DFT results

We ran TASK on LuAlB2O6 in R-3, #148 and found that its mean electron mass is 1.37 electron masses.